DFT results

- Al8SbAs7 (F-43m), Er on Al's site, an ordered alloy, on the 16e site with 4 As neighbours at a mean 2.48 Å: DFT-HSE06 only stable charge state q 0.00 e
- ZrSi2 (zirconium silicide) (Cmcm), He_{i} diffusion: r2SCAN+rVV10 on rescaled r2SCAN geometries (remark: not checked against measurements; reaching this path from the most stable site may cost more) E_m along [001] (no ZPE) 1.18 eV, activation energy for migration parallel to [001] including r2SCAN zero-point energy 1.14 eV
- zero-bias junction of FE HfO2(001) (Pca2_1) with Ti-terminated TiN(111) on both sides, 8 cation planes thick, rock-salt TiN strained to fit the film, abrupt single-domain model, polarization counted from cubic fluorite, with 1 O removed for each outermost cation at its top interface, polarized away from the top interface: RPBE on r2SCAN+rVV10 geometries (remark: the same calculation in HSE06 missed its lab check) electron Schottky barrier height with polarization pointing away from the interface 1.24 eV, E_C − E_F at the interface that the polarisation points towards 1.23 eV, p-type SBH (polarization away from the interface) 3.32 eV, p-type SBH (polarization into the interface) 3.34 eV
- a shorted capacitor of wurtzite Al0.67Sc0.33N (0001) on Mo(110) and under Ru(0001), 8 cation planes thick, ordered alloy with zigzag chains of the rarer cation, bcc Mo and hcp Ru strained to fit the film, abrupt single-domain model, polarized away from the top interface, planes counted from the interface that the polarization points away from: r2SCAN+rVV10 (remark: not checked against measurements) average cation charge from Bader analysis in cation layer 7 2.22 e, average cation charge from Bader analysis in cation layer 8 2.05 e
- α-quartz SiO2 (P3_221), Li_{i}–C_{O}, charge 0, spin 1/2, about C1 symmetry, nucleus: Si with 3 O at 1.61 to 1.62 Å and 1 C at 1.83 Å, 1.83 Å from the atom with the most spin: DD-PBE0 on HSE06 geometries spin density integrated over the atom's Voronoi cell 0.014 electrons
- diffusion of the interstitial C in bulk RuAl: DFT-PBEsol (remark: the same calculation in r2SCAN missed its lab check) activation barrier for migration 1.73 eV
- beta-SiC, W_{Si} center, 1×10^20 uncharged defects per cm³, each with 2 unpaired electrons: PBEsol (partly with r2SCAN force constants) + T-matrix and Boltzmann transport (remark: the same calculation in r2SCAN missed its lab check; leaves out scattering by the defect's spin or reorientation; from a small supercell, whose images affect the defect strongly; the force constants are rough; sensitive to a small gap between the defect's levels) κ_lat at 300 K with boundary scattering (L = 20 nm) 29.6 W/m-K, κ_lat at 300 K with boundary scattering (L = 100 nm) 65.0 W/m-K, κ_lat at 300 K with boundary scattering (L = 1000 nm) 102 W/m-K
- O vacancy occupied by a single H atom in a-SnO2, defect charge 0, H bridging two Sn at 1.74 and 2.18 Å, H to nearest O 2.61 Å: DFT-r2SCAN (remark: a learned potential made the glass) Bader charge of the hydrogen atom -0.37 e
- W2C (tungsten carbide) (P-31m), O_{i} diffusion: DFT-r2SCAN (remark: not checked against measurements) energy barrier to diffusion parallel to the (001) plane uncorrected for zero-point vibrations 1.06 eV, (001) in-plane migration barrier with zero-point correction 1.02 eV
- wurtzite Al0.86Sc0.14N(0001) capacitor with N-terminated WN(0001) electrodes under short-circuit boundary conditions, 8-cation-layer monodomain film, minority cations ordered in zigzag chains, sharp interfaces, NiAs-structure WN electrodes strained to the film lattice: PBEsol with a finer k-mesh on r2SCAN+rVV10 geometries (remark: the same calculation in r2SCAN+rVV10 missed its lab check; an electrode reconstructed; includes any change in the interface's bonding) electron barrier change ΔΦ_n upon polarization switching (away from the electrode minus toward it) -0.32 eV
- amorphous InGaZnO4 with 6.9 OH per nm², band of the scissor of CH2 bonded to C and N (mixed with the antisymmetric deformation of CH3 bonded to C; 2 modes per cell) at the reacting site before the step O-H* + O-SiH2(NEt2)* → (O)2SiH2* + HNEt2 (earlier: SiH2(NEt2)2 binds at O-H and loses NEt2 as HNEt2), 1.2 nm² cell: r2SCAN+rVV10 (remark: such values missed their lab check in r2SCAN+rVV10; one small patch, and a learned potential made the glass) lowest harmonic normal-mode frequency within the band 1471 cm^-1, harmonic frequency ω of the band's highest-frequency mode 1493 cm^-1
- Ga vacancy near the interface of a HfO2 layer on a GaN(0001) substrate, 6.1 Å into the GaN from interface 1 (Ga-face (0001) GaN against HfO2), site bonded to 4 N: DFT-HSE06 (remark: one site in one model; this method missed its lab check) ε_vert(0→-1) − E_VBM(GaN) 1.92 eV, reorganisation energy released in charge state -1 after vertical charge transition from 0 0.53 eV, ε_vert(-1→0) − E_VBM(GaN) 0.86 eV, reorganisation energy released in charge state 0 after vertical charge transition from -1 0.53 eV, ΔQ between the relaxed geometries of charge states 0 and -1 1.9 amu^½ Å
- H-covered GaN(0001) surface, neutral S atom on N's site, 0.75 ML H coverage, 1.05 nm² surface cell: r2SCAN+rVV10 (remark: this method missed its lab check; the polar slab has an unscreened field; the reference has a trapped carrier, so it depends on that one's depth) 6th-to-2nd-layer segregation energy, negative when segregation is favoured -1.57 eV, fourth-layer segregation energy, referenced to the sixth layer, negative if favourable -0.51 eV
- (0001)-oriented AlN with three-quarters of a monolayer of fluorine atoms, referenced to the topmost aluminum layer, surface Al atom (bonded to F and 3 N; 1.7 Å below the adsorbate-free surface's top heavy atom) beside reacted SiMe3Cl (split into C3H9Si (on F) and Cl (on Al)), θ = 1.00 nm⁻²: r2SCAN+rVV10 (remark: the slab has an unscreened polarization field; other products may be lower) d(Al–F) 1.65 Å, shortest Al-N bond distance 1.90 Å, largest bonded Al–N distance 1.93 Å
- Pca2₁ HfO2 with Sc on 12.5% and W on 6.25% of the cation sites, fully relaxed, one Hf26Sc4W2O64 SQS, uniform shift-across (SA) switching path through Pbcm, O passing through the cation planes: r2SCAN+rVV10 mean anion displacement relative to the cations 0.711 Å, effective anion charge averaged over the switching path -2.05 e
- bixbyite In2O3, N_{O} center, M_tot = 0 μ_B at q = +5, M_tot = 1 μ_B at q = +4: DD-r2SCAN (remark: it has rearranged away from the named sites; an unsure charge correction; the same atoms are lower as another defect; such values missed their lab check) relaxation energy in charge state +5, from the equilibrium geometry of charge state +4 1.43 eV, electron–phonon coupling strength (Huang–Rhys factor) in charge state +5, from the geometry of charge state +4 45, effective phonon energy at charge +5, +5/+4 configuration coordinate 29 meV, relaxation energy in charge state +4, from the equilibrium geometry of charge state +5 1.53 eV, electron–phonon coupling strength (Huang–Rhys factor) in charge state +4, from the geometry of charge state +5 48, effective phonon energy at charge +4, +5/+4 configuration coordinate 29 meV
- the gas-phase ligand exchange TiH3Cl + AlH3 → TiH4 + AlH2Cl: PW6B95-D3(BJ)//ωB97X-D3(BJ) (remark: not checked against measurements) Δ_rH(298 K) 52.8 kJ mol⁻¹
- gas-phase reaction Ru(EtCp)(dmpd) + SiH(NH2)3 → RuH(EtCp) + Si(NH2)3(CH(C(CH2)(CH3))2), second reactant: a molecular model of a hydride on nitride; surface modeled: silicon nitride; dmpd: 2,4-dimethylpentadienyl: r2SCAN-D4//ωB97X-D3(BJ) (remark: not checked against measurements; DFT didn't confirm the whole path; the saddle lies below the separated products; part of the path wasn't followed, so the barrier may be higher) 298 K enthalpy of the transition structure on the singlet PES relative to infinitely separated reactants 117.8 kJ mol⁻¹
- Ti5Si3 (titanium silicide) (P6_3/mcm), vacancy-mediated migration of beryllium, on the Ti sublattice, in a pair with one Ti vacancy: DFT-r2SCAN magnetic moment of Be at the transition state 0.01 Bohr magnetons, V_rel (saddle point) -5.0 Å3, minimum Be-Si distance at the transition state 2.44 Å, minimum Be-Ti distance at the transition state 2.52 Å
- the gas-phase dissociative ionization e⁻ + Cr(CO)5(NH3) → Cr(CO)4(NH3) + CO⁺ + 2 e⁻: B2GP-PLYP-D3(BJ)//ωB97X-D3(BJ) (remark: not checked against measurements) thermochemical threshold at 0 K 15.68 eV
- the reaction Mo(CH2CHCH2)Cp(CO)2* + H* → Mo(CH2CHCH2)(CO)2* + CpH* on Mo(321) precovered with 10.8 H per nm², 1.67 nm² cell: harmonic transition-state theory on r2SCAN+rVV10//rev-vdW-DF2 (remark: the same calculation in rev-vdW-DF2 missed its lab check on clean surfaces' barriers; an adsorbate's ring lies on the surface, and has nearly left its metal; the barrier may be too high, as the path starts above the reactants' lowest state; a lower path, on which other bonds change too, may exist; the barrier may be too low, as DFT didn't follow the whole path; DFT didn't follow the whole path; may be too fast, as any rise to the separated fragments isn't counted) log10 of the forward rate constant in site⁻¹ s⁻¹ at 200 °C and unit coverages -9.6, log10 of the forward rate constant in site⁻¹ s⁻¹ at 300 °C and unit coverages -5.4, log10 of the forward rate constant in site⁻¹ s⁻¹ at 400 °C and unit coverages -2.5
- layered hexagonal (held flat) AlN with Ca on 16.7% of the cation sites and Ge on 16.7% of the cation sites, stress-free, one quasi-random Al32Ca8Ge8N48 cell: HSE06 on r2SCAN+rVV10 geometries (remark: not checked against measurements) energy relative to the wurtzite-type (B4) structure 301.7 meV per formula unit
- monoclinic ZrO2(001) bearing 7.5 bridging OH per nm² (hydroxylated), reaction O-Ti(OiPr)3* + H2O → O-Ti(OH)(OiPr)2* + iPrOH (co-reactant's ligand exchange; following O-H* + Ti(OiPr)4 → O-Ti(OiPr)3* + iPrOH; the grafted Ti is bonded to two O and one OH of the surface), 1.07 nm² surface cell: r2SCAN+rVV10 saddle-point distance R(H···O) of the bond formed in the reaction 0.99 Å, saddle-point distance R(Ti···O) of the bond formed in the reaction 2.45 Å, saddle-point distance R(O···H) of the bond broken in the reaction 1.68 Å, saddle-point distance R(Ti···O) of the bond broken in the reaction 2.28 Å
- clean W(110), one impact of a neutral 5 eV F atom, 0 K slab, normal-incidence trajectory whose line lies 0.87 Å from one W at the top and 0.84 Å from another W 2.1 Å under the top, taken at the projectile's force maximum: RPBE on r2SCAN geometries (remark: not checked against measurements; one trajectory, not a mean) potential energy V (zero for the slab at rest with the projectile far away) 3.12 eV
- amorphous InZnO_x (In/Zn = 1/3), Zn atom (bonded to 4 O at 1.90 to 2.03 Å), pristine structure from quench run 6: LAK on r2SCAN geometries (remark: such values missed their lab check; a learned potential made the glass) nuclear quadrupole coupling constant C_Q of ⁶⁷Zn 26.7 MHz
- added Bi atom in a-La2O3, charge state +1, E_F at midgap, averaged over the lowest-energy site of each cell: DFT-r2SCAN (remark: not checked against measurements; a learned potential made the glass; the glass settled further in some cells) solution energy relative to bulk Bi 0.13 eV, solution energy relative to a free Bi atom -2.15 eV
- amorphous InZnO_x (In/Zn = 2/1), O atom (bonded to 3 In and 1 Zn; 3.12 Å from the defect) at an O vacancy holding one H (charge -1; as H on metal; the missing O was bonded to 3 In; nearest metals In at 1.7 Å, In at 2.3 Å, In at 2.5 Å, In at 3.0 Å and In at 3.0 Å): LAK on r2SCAN geometries (remark: such values missed their lab check; a learned potential made the glass; the structure isn't a minimum in HSE06; it may ionize in a larger cell; metals trap two of the electrons, and in HSE06 such forms are almost never as stable as charge +1) nuclear quadrupole coupling constant C_Q of ¹⁷O -2.57 MHz
- amorphous 3:1:1 indium-gallium-zinc oxide, O atom (bonded to 1 In, 1 Ga and 2 Zn; 2.82 Å from the defect) at an O vacancy holding two H (charge 0; as two H on metals; the missing O was bonded to 2 In and 1 Ga; nearest metals In at 1.8 Å, Ga at 2.0 Å, In at 2.9 Å, Zn at 3.1 Å and In at 3.3 Å): HSE06 on r2SCAN geometries (remark: such values missed their lab check; a learned potential made the glass; includes a lasting rearrangement of the glass) nuclear quadrupole coupling constant C_Q of ¹⁷O 2.98 MHz
- the aqueous cleavage of the Si-C bond of SiF3-C2H5 (a cluster model of a low-k film, as made or after a plasma) by OH⁻, 3 further explicit waters, etchant at 1 mol/L, associative path: PBE0-D3(BJ)/SMD//B3LYP-D4 (remark: this method missed its lab check; the change with temperature is unreliable) log10(k_Eyring/s⁻¹) per bond at 80 °C with 1 mol/L etchant -7.7
- Si2N2O (Cmc21), Al on Si's site next to Al on Si's site, charge +1, spin 3/2, about C1 symmetry, nucleus: Al with 1 O at 1.68 Å and 3 N at 1.80 to 1.90 Å, part of the defect, 1.86 Å from the atom with the most spin: DFT-HSE06 (remark: the isotropic part lacks core polarization) smallest-magnitude principal value of the ²⁷Al hyperfine tensor -14.6 MHz, aluminum-27 A-tensor principal value ranked second by magnitude -15.2 MHz, ²⁷Al principal hyperfine constant A_ii (largest in magnitude) -15.6 MHz
- fluorinated α-Al2O3(0001), with 10.2 F per nm², ligand transfer F* + BCl3 → Cl* + BFCl2, which hands Cl to a top Al atom (originally bonded to 2 O and 2 F; already with 1 Cl in place of as many F), 1.37 nm² cell: HSE06-D3(BJ)//r2SCAN+rVV10 (remark: not checked against measurements; the starting surface has a lower form) adsorption energy of the reactant in the initial state, negative when bound -0.52 eV, ΔE_r from isolated reactants to desorbed products 0.50 eV, ΔE_rxn (separated reactants → adsorbed products, before desorption) 0.15 eV, ΔE_des of the gaseous product 0.35 eV
- transition state of the gas-phase oxidative addition Rh(hfac)(CO)2 + HCl → RhH(hfac)Cl(CO)2, singlet path; hfac: hexafluoroacetylacetonate: ωB97X-D3(BJ) d(Cl–H) of the breaking bond 1.61 Å, Mayer bond order (MBO) of the Cl–H bond being broken 0.44, Rh···Cl separation in the nascent bond 2.42 Å, Mayer bond order of the forming Rh-Cl bond 0.63, Rh···H separation in the nascent bond 1.63 Å, Mayer bond order of the forming Rh-H bond 0.53